## Hf2Ni2AlSb (I-42d), V_Ni (q = 0), nickel-rich environment
r²SCAN results
E_form: 2.40 eV

## HfCuAu (P4/nmm), V_Cu (q = 0), copper-rich environment
r²SCAN results
E_form: 0.78 eV

## Sr3Cu2O6 (I4/mmm), neutral O vacancy, O-rich
r²SCAN results
E_form: 1.13 eV

## Co3Ni4Ga5 (P-3m1), V_Co (q = 0), cobalt-rich environment
r²SCAN results
E_form: -0.17 eV

## Tl5Ir3O14 (R-3m), neutral O vacancy, O-rich
r²SCAN results
E_form: 1.34 eV

## Ag3Pb2Ge3P6 (I-43m), neutral Ag vacancy, Ag-rich
r²SCAN results
E_form: 0.74 eV

## Hf2AlC MAX phase (P63/mmc), V_Al (q = 0), aluminum-rich environment
r²SCAN results
E_form: 2.92 eV

## Co3Sb4O6F6 (R3), neutral O vacancy, O-rich
r²SCAN+U results
E_form: 3.80 eV

## NbSbO5 (Cc), neutral O vacancy, O-rich
r²SCAN results
E_form: 1.18 eV

## Ba2CoSbO6 (C2/m), V_O (q = 0), oxygen-rich environment
r²SCAN+U results
E_form: 2.24 eV

## Hf19Os25Ga11 (I4), V_Ga (q = 0), gallium-rich environment
r²SCAN results
E_form: 2.88 eV

## Si3C3H4 (C2221), V_Si (q = 0), silicon-rich environment
r²SCAN results
E_form: 0.02 eV